Simulation summary

At the rev-vdW-DF2 level, the band of the bend of OH bonded to Si (mixed with the antisymmetric Si-O stretch of OH bonded to Si; motion of the slab's own bonds; the 2nd highest in wavenumber of 4 such; one mode per cell) at the reacting site before the step O-H* + HfCl4 → O-HfCl3* + HCl on amorphous SiO2 with 4.1 OH/nm² (1.5 nm² cell) (remark: not checked against measurements; one small patch, and a learned potential made the glass) shows an infrared intensity (per cell, field normal to the surface) of 9.6 km/mol.

According to DFT-PBEsol, the band of the Si-O stretch of OH bonded to Si (2 modes per cell) at the reacting site before the step O-H* + Hf(NEtMe)4 → O-Hf(NEtMe)3* + HNEtMe on dimerized Si(100)-(2×1) slab with one Si–OH and one Si–H bond per dimer (all Si–OH on the same side of the row) (1.2 nm² cell) (remark: not checked against measurements) has an infrared intensity (per cell, field normal to the surface) of 130 km/mol.